Calculated properties

With r²SCAN+rVV10, we obtain for a surface Mo atom (bonded to O and 10 Mo, and to Cl of the adsorbate; 1.1 Å below the adsorbate-free surface's top heavy atom; one of 2 alike) beside reacted SiH2Cl2 (split into ClH2Si (on O) and Cl (on Mo)) on Mo(110) surface with a 1/2 ML (2×1) oxygen overlayer in threefold sites (θ = 0.89 nm⁻²) (remark: other products may be lower) a bond length Mo-O of 2.07 Å, a shortest bond length Mo-Mo of 2.61 Å, a longest bond length Mo-Mo of 3.23 Å and a bond length Mo-Cl (to the adsorbate) of 2.68 Å.